r2SCAN-D4//PBE0-D3(BJ) gives the gas-phase reaction Zr(OiPr)4 + H2O → Zr(OH)(OiPr)3 + iPrOH (remark: not checked against measurements; the saddle lies below the separated products; the reactants first form a complex; the barrier from the reactants' complex may be much higher) a single-step enthalpy of the transition state relative to separated reactants at 298 K of -23.5 kJ/mol. r2SCAN-D4//ωB97X-D3(BJ) gives the gas-phase reaction Al(CH3CH(CH3)O)(CH3)2 + cyclo[CH2SiH2CH2SiH2] → Al(CH2SiH2CH2SiH2OCH(CH3)2)(CH3)2 (second reactant: a molecular model of a carbosilane ring of two Si; surface modeled: a low-k organosilicate) (remark: not checked against measurements; another of the model's groups binds in the highest saddle, which may lie too low) an activation enthalpy at 298 K relative to the separated reactants on the singlet surface of -11.1 kJ/mol. PW6B95-D3(BJ)//ωB97X-D3(BJ) predicts that the gas-phase silylation HfCl4 + SiH2Cl2 → Hf(SiHCl2)Cl3 + HCl (remark: not checked against measurements; the saddle lies below the separated products) has an activation enthalpy at 298 K relative to the separated reactants on the singlet surface of 180.2 kJ/mol. PW6B95-D3(BJ)//ωB97X-D3(BJ) predicts that the gas-phase silylation CuCl + SiH4 → Cu(SiH3) + HCl (remark: not checked against measurements) has an activation enthalpy at 298 K relative to the separated reactants on the singlet surface of 80.5 kJ/mol. PBE0-D3(BJ)//ωB97X-D3(BJ) predicts that the gas-phase ligand-exchange reaction TiBr$_4$ + SiH$_2$I$_2$ → TiBr$_3$I + SiH$_2$BrI (remark: not checked against measurements) has an activation enthalpy at 298 K relative to the separated reactants on the singlet surface of 86.5 kJ/mol. ωB97M-V//ωB97X-D3(BJ) gives the gas-phase reaction CoCp(CO) + Si(OH)2(OSiH3)2 → CoH(OSi(OH)(OSiH3)2)Cp(CO) (second reactant: a molecular model of a geminal silanol; surface modeled: silica) (remark: not checked against measurements) an activation enthalpy at 298 K relative to the separated reactants on the singlet surface of 83.0 kJ/mol. ωB97M-V predicts that the gas-phase reaction BH2(nPr) → BH3 + propene (remark: this method missed its lab check; the saddle lies below the separated products) has an enthalpy of activation at 298 K (one step) of 77.2 kJ/mol, a Δ‡G (one step, 298 K, 1 bar) of 82 kJ/mol, a Δ‡G (one step, 500 K, 1 bar) of 85 kJ/mol, a Δ‡G (one step, 700 K, 1 bar) of 89 kJ/mol and a S$_{TS}$ − S$_{reactants}$ at 298 K and 1 bar, single step of -16 J/(mol K). ωB97M-V gives the gas-phase reaction Ru(hfac)2(CO)2 + H2 → RuH(hfac)(CO)2 + Hhfac (hfac: hexafluoroacetylacetonato) (remark: not checked against measurements; the saddle lies below the separated products; oxidative addition wasn't searched) a single-step enthalpy of the transition state relative to separated reactants at 298 K of 73.8 kJ/mol, a ΔG‡ (298 K, 1 bar), one step, relative to separated reactants of 109 kJ/mol, a ΔG‡ (500 K, 1 bar), one step, relative to separated reactants of 135 kJ/mol, a ΔG‡ (700 K, 1 bar), one step, relative to separated reactants of 161 kJ/mol and a ΔS^‡ of the elementary step at 298 K and 1 bar, vs. separated reactants of -119 J/(mol K).